First-principles data

According to r2SCAN with HSE06 band edges, ErSi on AlAs(110) (remark: this method failed a lab check: a barrier's change between two contacts on one III–V crystal; this method failed a lab check: a barrier's change between two nitrides or other such compounds on Si or Ge; 4f levels left out) has an electron barrier of 0.441 eV and a hole barrier of 1.55 eV.
According to r2SCAN+rVV10, pyrite-type PdAs2(100) covered by body-centered cubic Na(100) has a work of separation of 1.49 J/m², a shortest distance across of 2.83 Å and a contact potential of -2.48 eV.
According to r2SCAN+rVV10, cubic BAs(110) covered by AlB2-type YbSi2(11-21) has a shortest distance across of 2.06 Å and an interface dipole of -0.335 eV.
According to r2SCAN+rVV10, Cs3Rb(SeO3)2 (space group P-3m1) (partner: Ag(111), face: (1 1 0)) has a work of adhesion to Ag(111) by r2SCAN+rVV10 of 0.54 J/m², a wetting ratio with Ag(111) by r2SCAN+rVV10 of 0.23 and an energy of the interface with Ag(111) by r2SCAN+rVV10 of 1.05 J/m².
At the r2SCAN+rVV10 level, orthorhombic Ag2SeO4(011) covered by body-centered cubic Nb(110) (remark: this method failed a lab check: work of separation) shows a work of separation of 5.36 J/m².
According to r2SCAN+rVV10, P42/mnm IrO2(110) on Fm-3m TiN(100) has a work of separation of 2.48 J/m², a shortest distance across of 1.89 Å and a contact potential of 3.23 eV.
According to r2SCAN+rVV10 with HSE06 band edges, orthorhombic ZnCl2(100) on orthorhombic InI(001) has a valence offset (film less substrate) of -2.92 eV and a conduction offset (film less substrate) of 1.23 eV.
At the r2SCAN+rVV10 level, rhombohedral BaTiO3(11-20) covered by matlockite-type BaHBr(101) shows a work of separation of 0.799 J/m², a shortest distance across of 2.57 Å and an interface dipole of 0.605 eV.
According to r2SCAN+rVV10 with HSE06 band edges, hexagonal SrAgP(0001) on hexagonal MoSe2(0001) has a valence offset (film less substrate) of 1.20 eV and a conduction offset (film less substrate) of 0.741 eV.
At the r2SCAN+rVV10 with HSE06 band edges level, Fm-3m Yb(111) on F-43m BP(111)B (remark: this method failed a lab check: a barrier's change between two metals on one substrate) shows an electron barrier of 0.448 eV and a hole barrier of 1.50 eV.
At the r2SCAN+rVV10 with HSE06 band edges level, γ-Mg2GeO4(111) on cubic Rb2Te(111) shows a valence offset (film less substrate) of -1.09 eV and a conduction offset (film less substrate) of 1.64 eV.
According to r2SCAN+rVV10, cubic pyrochlore Ca2Nb2O7(110) covered by rhombohedral InF3(10-14) has a work of separation of 1.27 J/m², a shortest distance across of 2.04 Å and an interface dipole of 1.60 eV.
At the r2SCAN+rVV10 level, tetragonal CuInSe2(110) covered by rhombohedral CuAlO2(01-12) shows a work of separation of 0.760 J/m², a shortest distance across of 2.29 Å and an interface dipole of -0.390 eV.
According to r2SCAN+rVV10, cubic Ge(100) covered by tetragonal LaOBr(001) has a work of separation of 0.316 J/m², a shortest distance across of 3.64 Å and an interface dipole of 0.526 eV.
At the r2SCAN+rVV10 with HSE06 band edges level, C2/c ZnSiO3(110) on P63/mmc MoTe2(0001) shows a valence offset (film less substrate) of -3.78 eV and a conduction offset (film less substrate) of 0.565 eV.
According to r2SCAN+rVV10, rhombohedral Bi2Te3(0001) covered by monoclinic As2S3(010) has a work of separation of 0.246 J/m², a shortest distance across of 3.42 Å and an interface dipole of 0.111 eV.
According to r2SCAN+rVV10, orthorhombic SrCaGe(101) covered by orthorhombic Ag3Sn(001) has a shortest distance across of 2.74 Å and an interface dipole of 2.12 eV.
At the r2SCAN with HSE06 band edges level, Sc3Si5 on CdZnTe2(001) (remark: this method failed a lab check: a barrier's change between two contacts on one III–V crystal; this method failed a lab check: a barrier's change between two nitrides or other such compounds on Si or Ge) shows an electron barrier of 0.166 eV and a hole barrier of 1.31 eV.
At the HSE06 with spin–orbit coupling level, the interface of Al0.5Ga0.5P0.5625Sb0.4375 with Ge on Cd0.625Mg0.375S(110) (remark: this method failed a lab check: barrier for electrons) shows an electron barrier from the first layer into the second of -0.520 eV.
According to r2SCAN+rVV10 with HSE06 band edges, tetragonal SnO2(100) on rhombohedral TlBiTe2(10-14) has a valence offset (film less substrate) of -3.13 eV and a conduction offset (film less substrate) of -0.474 eV.
According to r2SCAN+rVV10, orthorhombic Ag2BaSnS4(010) covered by hexagonal Mg(10-10) has a shortest distance across of 2.37 Å and an interface dipole of -1.03 eV.
At the r2SCAN+rVV10 with HSE06 band edges level, rhombohedral YOF(0001) on cubic PbS(111) shows a valence offset (film less substrate) of -3.80 eV and a conduction offset (film less substrate) of 2.41 eV.
According to r2SCAN+rVV10, tetragonal SnO2(110) covered by tetragonal Pr2O2Te(101) has a work of separation of 1.03 J/m², a shortest distance across of 2.39 Å and an interface dipole of -2.43 eV.
At the HSE06 with spin–orbit coupling level, InP/GaP0.375Sb0.625 on In0.8125Al0.1875P(001) shows an electron barrier from the first layer into the second of 0.484 eV, a hole barrier from the first layer into the second of -0.822 eV, a calculated first layer's gap of 1.41 eV and a calculated second layer's gap of 1.07 eV.
At the r2SCAN+rVV10 with HSE06 band edges level, orthorhombic InS(010) on rhombohedral Sr2NI(0001), coincidence cell 2 shows a valence offset (film less substrate) of -1.18 eV and a conduction offset (film less substrate) of -2.09 eV.
At the DFT-r2SCAN level, the Os/InP(110) interface shows an interface energy of 1.33 J/m².
According to r2SCAN+rVV10, hexagonal BN(0001) covered by rhombohedral KLaS2(0001) has a work of separation of 0.212 J/m², a shortest distance across of 3.18 Å and an interface dipole of -0.312 eV.
At the r2SCAN+rVV10 level, Pnnm CuSe2(001) on I41/amd YVO4(110) shows a shortest distance across of 1.98 Å and an interface dipole of -0.0290 eV.
At the r2SCAN+rVV10 with HSE06 band edges level, NaCl-type LiI(100) on cubic InP(100) shows a valence offset (film less substrate) of -1.06 eV and a conduction offset (film less substrate) of 2.52 eV.
At the r2SCAN+rVV10 level, orthorhombic PtSi(011) covered by cubic LaRh2(100) shows a work of separation of 3.41 J/m², a shortest distance across of 2.28 Å and a contact potential of -1.76 eV.
According to r2SCAN+rVV10, cubic ZrMo2(100) covered by GdFeO3-type SrRuO3(010) has a work of separation of 6.09 J/m², a shortest distance across of 1.97 Å and a contact potential of 1.16 eV.
At the DFT-r2SCAN level, double perovskite Sr2AlSbO6 shows a volume of 11.7 Å³/atom.